First-principles data

At the PET-MAD-S 1.6 (machine-learned potential) level, ZnCdS2 (space group Cm) shows a formation energy of -0.92 eV per atom. According to evGW0@r2SCAN, ZnHgCd2Se4 (space group Amm2) has a calculated largest energy gap near the Fermi level of 0.788 eV and a calculated HOMO-LUMO gap of 0.788 eV. According to HSE12s, AuPd2Ta (space group Fmmm) has a Debye temperature ΘD from the average sound velocity of 293.2 K. According to MACE-MPA-0 (machine-learned potential), AgRbO2 (space group Cmcm) has a VRH shear modulus G of 14.99 GPa, a VRH-averaged elastic modulus E of 39.16 GPa, a Voigt-Reuss-Hill Poisson ratio ν_VRH of 0.306, a polycrystalline longitudinal elastic wave velocity vl of 3.552 km s⁻¹, a vt (polycrystal) of 1.877 km s⁻¹ and a Debye temperature ΘD from the average sound velocity of 223.0 K. When InNb3 (Pm-3n) is measured, a = 5.304 Å (annealed). At the DFT-r2SCAN level, A15 InNb3 shows a unit cell dimension a of 5.306 Å. At the DFT-HSE06 level, MnAg2F5 (space group C2/c) shows a unit cell dimension a of 11.25 Å, a unit cell dimension b of 5.553 Å and a c lattice constant of 8.101 Å. According to DFT-r2SCAN, a neutral Mg vacancy (site 2 of 2) in MnMg3O4 (space group Cmmm) (32-atom host supercell) has a M_tot per cell of 0.000 Bohr magnetons and a maximum spin magnetic moment on a single atom of 4.258 Bohr magnetons. According to DFT-HSE06, a neutral N vacancy (next to 4 Al) in AlBN2 (space group P-4m2) (32-atom cell, chemical potentials of the pure elements) (remark: doubtful: it includes the strain energy of another functional's geometry) has a formation energy of 5.22 eV. At the DFT-HSE06 level, ZnCaAsH (space group R-3m) shows a volume per atom of 18.1 Å3/atom. According to HSE12s, substitutional Fe on the Ni site in Ni2SrF6 (space group P-31m) (on 1 of 6 sublattice sites) (remark: doubtful) has a calculated largest energy gap near the Fermi level of 4.377 eV. According to DFT-HSE06, a neutral Ge vacancy in Co7Ti4Ge6 (space group Im-3m) (34-atom cell, chemical potentials of the pure elements) (remark: doubtful: it includes the strain energy of another functional's geometry) has a formation energy of 2.69 eV. According to DFT-r2SCAN, the (110) surface of Ta3NbC (space group C2/m) (12.5 Å film) has an average nearest-neighbor distance of 2.336 Å, a slab thickness d between the centres of the outermost atoms of 11.92 Å and a shortest interatomic contact of 2.037 Å. According to DFT-r2SCAN, the (001) facet of AlY (space group Cmcm) (4.4 Å thin film) has a D(E) averaged from about 0.2 eV below to about 0.2 eV above EF of 1.202 states/eV per atom. At the DFT-r2SCAN level, the (001) facet of NiSrO3 (space group Pnma) (8.0 Å thin film) shows a D(E) averaged from about 0.2 eV below to about 0.2 eV above EF of 0.447 states/eV per atom, a spin polarisation of the electronic states near the Fermi level of -51.73 % and a maximum spin magnetic moment on a single atom of 0.631 Bohr magnetons. At the DFT-r2SCAN level, the (110) facet of Cu2Y3 (space group Cmmm) (12.7 Å thin film) shows an average nearest-neighbor distance of 2.715 Å, a slab thickness d between the centres of the outermost atoms of 11.25 Å and a shortest interatomic contact of 2.528 Å. At the DFT-r2SCAN level, a neutral Zr vacancy in AlZrSc2C (space group P4/mmm) (30-atom host supercell) (remark: doubtful: the cell, or its vacuum, may be too small for this result) shows a largest host-atom relaxation distance of 0.223 Å.